DFT-LDA run on HfSi (F-43m) finished: structural energy difference relative to the Pnma form = 1525 meV/atom
r2SCAN0 run on carbon dioxide (#136) (remark: doubtful: it includes the strain energy of another functional's geometry) finished: structural energy difference relative to the Pnma form = -4.31 meV/atom
RPA@r2SCAN run on mercury monoxide (#186) (remark: doubtful: it includes the strain energy of another functional's geometry) finished: structural energy difference relative to the Pnma form = 145.5 meV/atom
rev-vdW-DF2 run on corrosive sublimate (#164) (remark: doubtful: two programs disagree under rev-vdW-DF2) finished: structural energy difference relative to the Pnma form = 41.62 meV/atom
MS1 run on dinickel germanide (#129) (remark: doubtful: it includes the strain energy of another functional's geometry) finished: structural energy difference relative to the Pnma form = 34.74 meV/atom
WC run on ZrAuSn (#187) (remark: doubtful: it includes the strain energy of another functional's geometry) finished: structural energy difference relative to the Pnma form = 18.88 meV/atom
HSE06 hybrid DFT run on tungsten mononitride (#186) (remark: doubtful: it includes the strain energy of another functional's geometry) finished: structural energy difference relative to the Pnma form = 213.7 meV/atom
AM05 run on iron monoaluminide (#166) (remark: not the ground state; doubtful: it includes the strain energy of another functional's geometry) finished: structural energy difference relative to the Pnma form = 129.2 meV/atom